Calculations on the reaction O-H* + EtI → O-C2H5* + HI (EtI = iodoethane) on amorphous SiO2 with 4.1 OH/nm² (1.45 nm² surface unit cell, gas-phase pressure of 10 Pa) with transition-state theory on rev-vdW-DF2//r2SCAN+rVV10 (remark: this method missed its lab check on sticking probabilities; one patch of a glass that a learned potential made; the slab has a lower form) yield an Arrhenius E_a of the reaction from the adsorbed state at 250 °C of 1.90 eV, a log10 of the rate constant from the adsorbed state in s⁻¹ at 250 °C of -5.4, a log10 of the reverse rate constant in s⁻¹ at 250 °C of -0.7 and a log10 of the reactive sticking probability at 250 °C of -15.8. Calculations on an In atom (with a share of the trapped electrons; neighbours O at 2.26, 2.41, 2.52 and 2.54 Å; nearest metal In at 3.18 Å; 2.66 Å from the defect) at interstitial H (charge -1; as a hydroxyl; nearest metals Zn at 2.6 Å, In at 2.7 Å, In at 2.7 Å, In at 2.7 Å and In at 2.9 Å) in amorphous InGaZnO4 quenched at 270 K/ps with r²SCAN (remark: such values missed their lab check, which had only other elements; a learned potential made the glass; it may ionize in a larger cell; metals trap two of the electrons, and in HSE06 such forms are almost never as stable as charge +1) yield a ¹¹⁵In quadrupolar coupling constant C_Q of -198 MHz and an EFG asymmetry parameter η of 0.43. With optB88-vdW//r2SCAN+rVV10, we obtain for the reaction Si-H* + Ge2H6 → Si-GeH2(GeH3)* + H2 on H-passivated Si(100)-2×1 with each dimer atom bonded to one H (cell footprint 1.18 nm²) (remark: r2SCAN+rVV10 missed its lab check on barriers) a transition-state energy relative to the adsorbed state of 2.16 eV and an E_TS relative to the separated reactants of 1.70 eV. Calculations on CH2CCHCCH(ads) → CHCCHCCH(ads) + H(ads) on the Mo(110) surface with rev-vdW-DF2 yield a breaking C-H bond distance at the TS of 1.40 Å, an absolute value of the transition-state imaginary frequency, frozen slab of 801 1/cm, a net charge on the adsorbate at the saddle point (Bader partitioning) of -2.08 e and an E_ZPE(TS) − E_ZPE(IS) of -0.12 eV.